{"compound": "trigonal Li2ThBr6", "space_group": "P-31m", "method": "r2SCAN+rVV10", "conduction-band effective mass along c [m0]": 19}
{"compound": "AgInZrS4", "space_group": "Imma", "method": "r2SCAN meta-GGA", "electron effective mass along b [m0]": 0.34, "conduction-band effective mass along c [m0]": 0.51, "conduction-band effective mass along a [m0]": 0.58}
{"compound": "rhombohedral K3Er3ZrSe8", "space_group": "R-3m", "method": "r2SCAN+rVV10", "effective mass of conduction electrons within the a–b plane [m0]": 0.67, "conduction-band effective mass along c [m0]": 1.7}
{"compound": "Li5AlO4", "space_group": "Pbca", "method": "r2SCAN meta-GGA", "electron effective mass along b [m0]": 0.60, "conduction-band effective mass along a [m0]": 0.61, "conduction-band effective mass along c [m0]": 0.64}